| crystal | symmetry | case | functional | remark | result |
|---|---|---|---|---|---|
| 4H-SiC | - | P incorporated on the Si sublattice complexed with a Si vacancy defect, hexagonal and quasi-cubic Si sites, net spin 2 μB at charge +1 and 3 μB at charge 0, metastable configuration at charge +1 | DD-r2SCAN | the same atoms are lower as another defect; may be a broken-symmetry spin state; the spin is unsure; such values missed their lab check | vertical emission energy if radiative (electron capture at charge +1) 2.27 eV; vertical photoionization energy (electron release from charge 0) 2.85 eV; vertical emission energy if radiative (hole capture at charge 0) 0.65 eV; vertical photoionization energy (hole release from charge +1) 1.23 eV |
| ordered Hf₀.₅Zr₀.₅O₂ | Pc, no. 7 | Ta incorporated on the Hf sublattice, total spin moment of 0 μB in the -3 charge state and 1 μB in the -4 charge state | DFT-r2SCAN | one charge would lose its carrier to a band; the host also self-traps holes; such energies were too low in their lab check | vertical emission energy if radiative (hole capture at charge -4) 3.53 eV |
| alpha-Al2O3 | R-3c | Nb on Al's site, net spin 0 μB at charge +2 and 1 μB at charge +1 | DD-r2SCAN | such values missed their lab check | vertical emission energy if radiative (electron capture at charge +2) 4.42 eV; vertical photoionization energy (electron release from charge +1) 7.03 eV; vertical emission energy if radiative (hole capture at charge +1) 3.12 eV; vertical photoionization energy (hole release from charge +2) 5.73 eV |
| monoclinic HfO₂ | P2₁/c, no. 14 | hafnium–oxygen divacancy, O site with 3 Hf ligands, mean bond length 2.08 Å, net spin moment 1 μB when the charge is -1 and 0 μB when it is -2 | DD-r2SCAN | one charge is never the lowest (negative U); the host also self-traps holes; such values missed their lab check | vertical emission energy if radiative (hole capture at charge -2) 0.55 eV; vertical photoionization energy (hole release from charge -1) 3.73 eV |
| cubic diamond (C) | - | substitutional Mn dopant, total spin moment of 1 μB in the 0 charge state and 0 μB in the -1 charge state | DFT-HSE06 | such energies were too low in their lab check | vertical emission energy if radiative (electron capture at charge 0) 2.18 eV; vertical photoionization energy (electron release from charge -1) 2.25 eV; vertical emission energy if radiative (hole capture at charge -1) 3.05 eV; vertical photoionization energy (hole release from charge 0) 3.11 eV |
| hexagonal La2O3 | P-3m1 | C on O's site, net spin 0 μB at charge +6 and 1 μB at charge +5, in a metastable form at charge +5 | DD-r2SCAN | it has rearranged away from the named sites; one charge is never the lowest (negative U); an unsure charge correction; the host also self-traps holes; such values missed their lab check | vertical emission energy if radiative (hole capture at charge +5) 2.33 eV; vertical photoionization energy (hole release from charge +6) 4.69 eV |
| anatase TiO₂ | I4₁/amd, no. 141 | vanadium incorporated on the Ti sublattice, total spin moment of 1 μB in the 0 charge state and 2 μB in the -1 charge state | HISS | such values missed their lab check | vertical emission energy if radiative (electron capture at charge 0) 0.12 eV; vertical photoionization energy (electron release from charge -1) 2.40 eV |
| zinc-blende GaAs | F-43m | Se on As's site next to a vacancy of As, net spin 1 μB at charge +1 and 0 μB at charge 0 | HISS | one charge is never the lowest (negative U); such values missed their lab check | vertical emission energy if radiative (electron capture at charge +1) 0.62 eV; vertical photoionization energy (hole release from charge +1) 1.10 eV |
| monoclinic ZrO2 | P21/c | Cd on Zr's site, net spin 1 μB at charge -1 and 0 μB at charge -2 | DFT-r2SCAN | one charge is never the lowest (negative U); such energies were too low in their lab check | vertical emission energy if radiative (electron capture at charge -1) 2.79 eV |
| wurtzite AlN | P63mc | Zn on Al's site next to a vacancy of N, net spin 0 μB at charge +2 and 1 μB at charge +1 | DFT-r2SCAN | such energies were too low in their lab check | vertical emission energy if radiative (electron capture at charge +2) 3.00 eV; vertical photoionization energy (hole release from charge +2) 1.91 eV |
| beta-Si₃N₄ | P6₃/m, no. 176 | C incorporated on the N sublattice complexed with a N vacancy defect, on N bonded to 3 Si at 1.73 Å on average and N bonded to 3 Si at 1.74 Å on average, magnetization 0 μB per cell at charge 0 and 1 μB per cell at charge -1 | DD-r2SCAN | such values missed their lab check | vertical emission energy if radiative (electron capture at charge 0) 1.21 eV; vertical photoionization energy (electron release from charge -1) 4.11 eV; vertical emission energy if radiative (hole capture at charge -1) 2.84 eV; vertical photoionization energy (hole release from charge 0) 5.74 eV |
| cubic In₂O₃ | - | Te incorporated on the O sublattice, μ_tot(q = +3) = 1 μB, μ_tot(q = +2) = 0 μB, q = +3 in a metastable atomic configuration | HISS | it has rearranged away from the named sites; one charge is never the lowest (negative U); the host also self-traps holes; such values missed their lab check | vertical emission energy if radiative (hole capture at charge +2) 0.09 eV; vertical photoionization energy (hole release from charge +3) 2.34 eV |
| B1 MgO | - | Co incorporated on the Mg sublattice, total spin moment of 1 μB in the +2 charge state and 0 μB in the +1 charge state | DFT-r2SCAN | the spin is unsure; a lower electronic state was found; such energies were too low in their lab check | vertical emission energy if radiative (electron capture at charge +2) 4.71 eV; vertical photoionization energy (hole release from charge +2) 0.98 eV |
| diamond cubic Si | Fd-3m | Au on Si's site next to interstitial Cr, net spin 2 μB at charge +1 and 3 μB at charge 0 | DFT-HSE06 | may be a broken-symmetry spin state; such energies were too low in their lab check | vertical emission energy if radiative (electron capture at charge +1) 0.82 eV; vertical photoionization energy (electron release from charge 0) 0.98 eV; vertical emission energy if radiative (hole capture at charge 0) 0.16 eV; vertical photoionization energy (hole release from charge +1) 0.32 eV |
| wurtzite GaN | P6₃mc, no. 186 | Ca incorporated on the Ga sublattice complexed with P incorporated on the N sublattice, μ_tot(q = +2) = 1 μB, μ_tot(q = +1) = 0 μB, q = +1 in a metastable atomic configuration | HISS | it has rearranged away from the named sites; one charge is never the lowest (negative U); such values missed their lab check | vertical emission energy if radiative (electron capture at charge +2) 2.07 eV; vertical photoionization energy (electron release from charge +1) 3.77 eV; vertical emission energy if radiative (hole capture at charge +1) 0.29 eV; vertical photoionization energy (hole release from charge +2) 1.99 eV |
| monoclinic Ga₂O₃ | - | Al incorporated on the Ga sublattice complexed with an O vacancy defect, 6 O around the Ga site (mean 2.00 Å) and 3 Ga around the O site (mean 1.87 Å), M = 1 μ_B for charge +1, 0 μ_B for charge 0, charge +1 in its metastable form | DFT-r2SCAN | one charge is never the lowest (negative U); the pair isn't bound at some charges; the host also self-traps holes; such energies were too low in their lab check | vertical emission energy if radiative (hole capture at charge 0) 0.08 eV; vertical photoionization energy (hole release from charge +1) 2.46 eV |